Q: What does one-shot HSE06 on r2SCAN+rVV10 orbitals and geometries give for a substrate-free Hf0.5Zr0.5O2 film 6 cation layers thick, cut parallel to the (001) plane of the monoclinic P21/c crystal (Hf/Zr planar ordering, 2×1 surface supercell, bare, 2 Ga_Hf and 1 V_O per 53 Å² cell, dopants in the second cation layer at the face that was at the lower vacuum level before doping) (remark: not checked against measurements; includes a lasting rearrangement of the host)?
A: The solution energy per Ga, taking up β-Ga2O3 and giving off monoclinic HfO2 is 0.539 eV per Ga.